TiWCu (P4/nmm, No. 129), +1.2% biaxial strain in the (110) plane; r²SCAN; strain normal to the (110) plane -0.940 %